{"formula": "GeSn3Zn2O6", "sg": "P4mm", "xc": "r2SCAN", "computed smallest direct gap [eV]": 1.781}
{"formula": "zinc-blende GaN", "observed": "band gap 3.24 eV (zincblende, 300 K, direct)", "xc": "PBE", "computed smallest direct gap [eV]": 1.737}